First-principles data

Sr3Te2Se in P-3m1, (10-11) surface, ending in half a plane of Se over Sr, from the bulk band edges | r2SCAN+rVV10 | conduction band minimum below the vacuum level: 2.84 eV
BaLaAgS3 in Cmcm, no. 63, (001) slab, top layer half a plane of BaAgS, then S, from the bulk band edges | r2SCAN+rVV10 | conduction band minimum below the vacuum level: 2.84 eV
cubic K2PtBr6 in Fm-3m, no. 225, (111) slab, top layer KBr3, then Pt, from the bulk band edges | r2SCAN+rVV10 | conduction band minimum below the vacuum level: 5.23 eV
Ba2Nd2Co4O11 in Pmmm, no. 47, (001) slab, top layer 2 O, then Ba, from the bulk band edges | DFT (r2SCAN) (remark: 4f levels left out) | conduction band minimum below the vacuum level: 2.61 eV
GdP5 in P21/m, no. 11, (100) slab, top layer half a plane of Gd, then 3 P, 2 P, 2 P, 3 P, 2 Gd and 3 P, from the bulk band edges | DFT (r2SCAN) | conduction band minimum below the vacuum level: 4.03 eV
BaZn(CN2)2 in Pbca, (010) surface, ending in ZnN2 over C, from the bulk band edges | DFT (r2SCAN) | conduction band minimum below the vacuum level: 1.64 eV
Cu2ZnSiTe3S in Cm, (010) surface, ending in Te over Cu, from the bulk band edges | hybrid DFT (HSE06) | conduction band minimum below the vacuum level: 4.32 eV
Ba2ZnBi2 in Ibam, no. 72, (010) slab, top layer Ba, then Bi, from the bulk band edges | r2SCAN+rVV10 | conduction band minimum below the vacuum level: 2.63 eV
Cu4SnP10 in R3m, no. 160, (01-12) slab, top layer half a plane of CuP2, then Cu2P2, from the bulk band edges | hybrid DFT (HSE06) | conduction band minimum below the vacuum level: 4.78 eV
ordered CdTe0.875Se0.125 in F-43m, no. 216, (210) slab, top layer half a plane of Te, then Cd, from the bulk band edges | r2SCAN+rVV10 | conduction band minimum below the vacuum level: 5.00 eV
AgAlTeS in I212121, no. 24, (011) slab, top layer S, then Al, from the bulk band edges | hybrid DFT (HSE06) | conduction band minimum below the vacuum level: 4.21 eV
Hg2GeO4 in Fddd, (111) surface, ending in Hg over O, from the bulk band edges | DFT (r2SCAN) | conduction band minimum below the vacuum level: 4.88 eV